Calculated properties

compound & case & method & remark & initial-state O 1s core-level binding energy shift relative to the O average in the defect-free film [eV] & initial-state contribution to the O 1s binding energy shift, referenced to the same atom with no defect present [eV] \\
\hline
amorphous InGaZnO4 & O atom (bonded to 2 In, 1 Ga and 1 Zn; 3.91 Å from the defect) at an O vacancy (charge +2; the missing O was bonded to 1 In and 2 Ga; nearest metals Ga at 1.9 Å, Ga at 2.2 Å, In at 2.3 Å, Zn at 2.8 Å and Zn at 2.9 Å) & r2SCAN meta-GGA & not checked against measurements; a learned potential made the glass; without the cell's charged background, about 0.2 eV higher per unit of positive charge; with the core hole its sign may differ & 0.03 & 0.02 \\